Calculated properties

crystal  case  theory  remark  passivation reaction energy (negative if exothermic) exchanging atoms with N2 molecules and graphite (Fermi level at mid-gap of 4H-SiC) [eV]
Si vacancy with 4 N in place of 4 C beside it near the interface of nitrided SiO2 on the polar faces of 4H-SiC  3.2 Å into the 4H-SiC from interface 1, the Si face, (0001), of 4H-SiC against nitrided SiO2  DFT-r2SCAN  one site in one model; the defect moves or rebonds away from this site; its rebonding leaves an atom further out short of a bond; not checked against measurements  -12.52